HSE06 gives interstitial H in the SiO2/Si(110) interface region (d = 1.5 Å into Si from interface 1, 2-fold Si coordination for q = +1, 1-fold for q = -1) (remark: one site in one model; a metastable level; its depth differs with its charge; this method missed its lab check; includes rebonding) an optical (vertical) transition level ε_opt(-1→0) above the valence band edge of Si of 0.25 eV, a reorganisation energy released in charge state 0 after vertical charge transition from -1 of 0.46 eV and a ΔQ = (Σ mi ΔR_i²)^½ between charge states 0 and -1 of 6.3 amu^½ Å.